Au3Sn3Bi [R-3] by GGA-PBEsol → volume 26 Å³/atom
Li2Nb2Se3S [P3m1], Hf substituting for Nb (next to 3 S and 3 Se), 1 in 8 by HSE → computed widest gap near the Fermi level 0.806 eV, computed gap between filled and empty levels 0.000 eV
GaZr₂N [R3m] by GGA-PBEsol → lowest optical phonon at the zone centre (negative if imaginary) 110.0 cm⁻¹
(100) Ga₂MgSiAs₄ surface [I4̄2m], 14.4 Å film by GGA-PBEsol → surface energy 1.2 J/m2
Ti4Cu5Ag [Cmmm] by GGA-PBEsol → formation energy 0.0 eV/atom
ScBaO₃ [Pm3̄m], point defect Bi_Sc, 1 in 8 by PET-OMAD-S (machine-learned potential) → substitution energy 3.8 eV
(112̄0) TaHf₂C₂N surface [P3m1], 9.6 Å film by optB88-vdW → work function 3.8 eV
orthorhombic Sb₂S₃, point defect Ni_Sb (5-fold site), 1 in 16 by r²SCAN → computed widest gap near the Fermi level 0.362 eV, computed gap between filled and empty levels 0.362 eV [experimental value: undoped Sb2S3 (Pnma): band gap 1.68 eV]
(001) CoRu₅Sc₆ surface [Immm], 6.7 Å film by HISS (remark: doubtful: it includes the strain energy of another functional's geometry) → surface energy 2.3 J/m2
Sr3Ag [R-3c] by SG4 → density of states within about 0.4 eV of the Fermi level 0.917 states/eV per atom
Y₅Ge₃O [P6₃/mcm], point defect N_O, 1 in 4 by SOGGA → density of states within about 0.4 eV of the Fermi level 0.362 states/eV per atom
SrCaTi2O6 [I-42m] by RPA@r2SCAN → formation energy -3.4 eV/atom
AuIrTi₄ [P4/mmm], point defect Cu_Ir, 1 in 4 by optPBE-vdW → density of states within about 0.4 eV of the Fermi level 0.689 states/eV per atom
(112̄0) AlCu₃ surface [P3m1], 5.3 Å film by HSE → density of states within about 0.2 eV of the Fermi level 0.323 states/eV per atom
AlPd₃Pt₄ [C2/m], point defect Cd_Al, 1 in 4 by optB88-vdW → density of states within about 0.4 eV of the Fermi level 1.015 states/eV per atom
Ga6AlAs4Sb3 [Cm], neutral As vacancy (site 1 of 4), 42-atom cell, from the pure elements by r²SCAN → formation energy 3.0 eV
(100) MoZrGe surface [Pnma], 10.5 Å film by GGA-PBEsol → computed band gap 0.0 eV
PdPt₃Ca₂Si₄ [C222], point defect Vac_Pt⁰ (5-fold site), 30-atom cell, from the pure elements by MACE-MPA-0 (machine-learned potential) → formation energy 3.0 eV
(001) Mo₂Nb surface [I4/mmm], 4.8 Å film by GGA-PBEsol → surface energy 3.9 J/m2
SnPbSi4Ge6 [C2] by B3PW91 → computed band gap 1.1 eV
α-Ta₂C, point defect Pb_Ta, 1 in 18 by r²SCAN → density of states within about 0.4 eV of the Fermi level 0.264 states/eV per atom
CuBa₂H₆ [I4/mmm] by r²SCAN → density of states within about 0.4 eV of the Fermi level 0.132 states/eV per atom
Bi₂AuZr₆ [P31m], point defect Hᵢ⁰, 27-atom cell by GGA-PBEsol → density of states within about 0.4 eV of the Fermi level 0.691 states/eV per atom
(112̄0) K₃Cl₂I surface [P3̄m1], 9.2 Å film by N12-SX → computed band gap 4.4 eV
NbWS₄ [P6̄m2], point defect Re_Nb, 1 in 4 by GGA-PBEsol (remark: doubtful: it includes the strain energy of another functional's geometry) → substitution energy 0.4 eV
Sr2Bi2O2Te3 [C2/m], (010) surface, 8.5 Å film by GGA-PBEsol → ionization potential 4.3 eV
Pd₃LaGe [Imma] by GGA-PBEsol → density of states within about 0.4 eV of the Fermi level 0.515 states/eV per atom, shear modulus (Hill average) 29.12 GPa, Young's modulus (Hill average) 79.51 GPa, Poisson's ratio (Hill average) 0.365, longitudinal speed of sound in a polycrystal 3.888 km/s, transverse speed of sound in a polycrystal 1.792 km/s
Hf2IrPd, (001) film, about 9 Å thick (on the ordered crystal's own axes) by HISS → computed band gap 0.0 eV
Pt5SSe8Te [P3m1], neutral S-on-Pt antisite (site 1 of 5), 45-atom cell, from the pure elements by optB88-vdW (remark: doubtful: it includes the strain energy of another functional's geometry) → formation energy 1.6 eV
In₅Ge, (010) slab, about 8 Å thick by GGA-PBEsol → work function 4.0 eV
Al₄Zn₄Ag₃ [P1̄], point defect Hᵢ⁰, 33-atom cell by r2SCAN+rVV10 → density of states within about 0.4 eV of the Fermi level 0.275 states/eV per atom
SnIn₃Pd₁₂ [P4/mmm], point defect Cd_In (site 1 of 2), 1 in 6 by GGA-PBEsol → density of states within about 0.4 eV of the Fermi level 0.747 states/eV per atom